First-principles data

r2SCAN-D4//ωB97X-D3(BJ) run on the gas-phase ion-pair formation e⁻ + IrBr(CO)3 → Ir(CO)3⁺ + Br⁻ + e⁻ (remark: not checked against measurements) finished: reaction threshold energy from thermochemistry at 0 K = 8.08 eV
r2SCAN-D4//ωB97X-D3(BJ) run on ion-pair production in the gas phase (e + IrCl(PF3) → IrCl⁺ + PF3⁻ + e) (remark: not checked against measurements) finished: reaction threshold energy from thermochemistry at 0 K = 11.83 eV
ωB97M-V//ωB97X-D3(BJ) run on dissociative electron capture by ZnH to give Zn + H⁻ in the gas phase (remark: not checked against measurements) finished: reaction threshold energy from thermochemistry at 0 K = 0.14 eV
ωB97M-V//ωB97X-D3(BJ) run on gas-phase dissociative ionization e⁻ + SiCpH2 → SiH2⁺ + Cp + 2 e⁻ (remark: not checked against measurements) finished: reaction threshold energy from thermochemistry at 0 K = 10.94 eV
B2GP-PLYP-D3(BJ)//ωB97X-D3(BJ) run on the gas-phase dissociative electron attachment e⁻ + MnH(CO)2 → Mn(CO)2 + H⁻ (remark: not checked against measurements; a ground state's spin is unsure; spin-contaminated) finished: reaction threshold energy from thermochemistry at 0 K = 1.52 eV
B2GP-PLYP-D3(BJ)//ωB97X-D3(BJ) run on gas-phase DEA pathway from InH2(OH) to the fragment anion OH⁻ and its neutral counterpart InH2 (remark: not checked against measurements) finished: reaction threshold energy from thermochemistry at 0 K = 2.20 eV
ωB97M-V//ωB97X-D3(BJ) run on gas-phase DEA reaction SnFCl2 + e⁻ → SnFCl⁻ + Cl (remark: not checked against measurements) finished: reaction threshold energy from thermochemistry at 0 K = 0.37 eV
PBE0-D3(BJ)//ωB97X-D3(BJ) run on gas-phase DEA reaction RuO4 + e⁻ → RuO3 + O⁻ (remark: not checked against measurements) finished: reaction threshold energy from thermochemistry at 0 K = 2.41 eV
B2GP-PLYP-D3(BJ)//ωB97X-D3(BJ) run on gas-phase DEA reaction C5F12 + e⁻ → CF3CF2CF2CF2CF2⁻ + F, parent molecule: perfluoropentane (remark: not checked against measurements) finished: reaction threshold energy from thermochemistry at 0 K = 3.14 eV
PBE0-D3(BJ)//ωB97X-D3(BJ) run on the gas-phase dissociative electron attachment e⁻ + SiHBr2I → SiHBr2 + I⁻ (remark: not checked against measurements) finished: reaction threshold energy from thermochemistry at 0 K = 0.06 eV
CCSD(T)//ωB97X-D3(BJ) run on gas-phase dissociative ionization e⁻ + Hacnac → CH3C(O)CHC(CH3)NH + CH3⁺ + 2 e⁻, parent molecule: 4-methylamino-3-penten-2-one finished: reaction threshold energy from thermochemistry at 0 K = 13.11 eV
r2SCAN-D4//ωB97X-D3(BJ) run on Mn(CO)4⁺ formation from gas-phase MnCl(CO)4 (e⁻ + MnCl(CO)4 → Mn(CO)4⁺ + Cl + 2e⁻) (remark: not checked against measurements; a ground state's spin is unsure) finished: reaction threshold energy from thermochemistry at 0 K = 11.72 eV
PBE0-D3(BJ)//ωB97X-D3(BJ) run on gas-phase dissociative electron attachment e⁻ + EtCp → C5H4 (SMILES [C]1C=CC=C1) + C2H5⁻, parent molecule: ethylcyclopentadienyl radical (remark: not checked against measurements) finished: reaction threshold energy from thermochemistry at 0 K = 4.73 eV
r2SCAN-D4//ωB97X-D3(BJ) run on CrOCl + O⁺ + 2e⁻ channel in the electron ionization of gas-phase CrO2Cl (remark: not checked against measurements; the double hybrid and the other functionals disagree) finished: reaction threshold energy from thermochemistry at 0 K = 18.81 eV
PBE0-D3(BJ)//ωB97X-D3(BJ) run on the gas-phase dissociative electron attachment e⁻ + As(SH)2 → As(SH)⁻ + SH (remark: not checked against measurements) finished: reaction threshold energy from thermochemistry at 0 K = 1.31 eV
PBE0-D3(BJ)//ωB97X-D3(BJ) run on gas-phase dissociative ionization e⁻ + 2-C4F6 → CF3CC + CF3⁺ + 2 e⁻, parent molecule: hexafluoro-2-butyne finished: reaction threshold energy from thermochemistry at 0 K = 14.36 eV